Computed values

[DFT (r2SCAN)] Ag3BaIn in I4mm: atomic volume = 26.2 Å³ per atom